Calculated properties

formula	space group	system	method	remark	work function [eV]
In8Sr	I4/mmm	(100) surface, 19.6 Å thick	BEEF-vdW	doubtful: the cells may differ in a second way, such as a distortion that only some of them made, so their differences needn't come from the stated change	4.03
Sn2AuNi	Pmmn	(010) surface, 9.0 Å thick	HSE03	-	4.55
SnV4C2Se	P-6m2	(11-20) surface, 7.7 Å thick	r2SCAN meta-GGA	-	4.31
CaAg4ZnGa2	R-3m	(10-10) surface, 5.1 Å film	HSE06 hybrid DFT	-	3.80